{"compound": "LaRh2Ga9", "space_group": "P6/mmm", "method": "r²SCAN", "mean Bader charge on lanthanum atoms [e]": 1.42, "mean Bader charge on rhodium atoms [e]": -1.07, "mean Bader charge on gallium atoms [e]": 0.08}
{"compound": "KMnP", "space_group": "P4/nmm, no. 129", "method": "r2SCAN+rVV10", "3p-projected electron count per K site in the occupied bands": 6.0, "potassium 3p band centre (filled states only, valence band top at zero) [eV]": -14.96, "3d-projected electron count per Mn site in the occupied bands": 5.5, "manganese 3d band centre (filled states only, valence band top at zero) [eV]": -2.88, "3p-projected electron count per P site in the occupied bands": 4.6, "phosphorus 3p band centre (filled states only, valence band top at zero) [eV]": -2.55}